First-principles data

We ran vdW-DF3-opt1 on a (001) surface slab of Hf2Ta3 (about 9 Å thick ({433} on the underlying cubic axes)) and found that its density of states within about 0.2 eV of the Fermi level is 1.190 states/eV per atom.

When the (1 1 0) surface plane of Ti4CoZn3 (P4/mmm, no. 123) (4.3 Å film) is calculated with HSEsol, the density of states within about 0.2 eV of the Fermi level is 0.367 states/eV per atom, the spin polarisation near the Fermi level is 22.13 % and the largest spin moment on one atom is 1.612 μB.

We ran r²SCAN on the (100) surface of Sr2Ga3 (Fdd2) (7.8 Å film) and found that its density of states within about 0.2 eV of the Fermi level is 0.578 states/eV per atom.

We ran optPBE-vdW on the (1 0 0) surface plane of Mo6Ag (Fmmm, no. 69) (7.8 Å film) and found that its density of states within about 0.2 eV of the Fermi level is 0.927 states/eV per atom.